First-principles data

compound, space group, system, functional, remark, result
InHgAsS₃, "Cc, no. 9", on the lattice of AgHgAsS3, r²SCAN+rVV10, -, "computed direct gap E_g,dir 0.218 eV"
KAu₂Br₃ (potassium gold bromide), "Cmcm, no. 63", -, PET-OMAD-S (machine-learned potential), without LO-TO splitting, highest optical phonon frequency at Γ 242 cm-1
CuFeCl₄ (copper iron chloride), -, "free-standing 2D crystal, +0.5% biaxial strain in its plane", GGA-PBE, -, density of states within about 0.2 eV of the Fermi energy 0.579 states/eV per atom; spin polarisation in the vicinity of the Fermi level -97.43 %; maximum local spin moment 3.803 μB; energy relative to the unstrained structure 0.264 meV/atom; avg. in-plane σ_2D (tension > 0) 0.228 N/m
FeAl₂ intermetallic, "I4/mmm, no. 139", on the lattice of RuAl2, GGA-PBE, -, c44 123.1 GPa; Poisson's ratio from the Hill-averaged bulk and shear moduli 0.176; isotropic aggregate V_P 6.843 km s⁻¹; transverse elastic wave velocity in the polycrystal 4.291 km s⁻¹; Debye characteristic temperature from elastic data 582.8 K